Calculations on interstitial Cr in alpha-AlF3 (R-3c) (with the pure elements as reservoirs) with r2SCAN with HSE06 band edges (remark: a lower state may be missing; an unsure finite-size correction; not checked against measurements) yield a formation energy with Fermi level in mid gap of 2.01 eV and a most stable charge with Fermi level in mid gap of 2 e.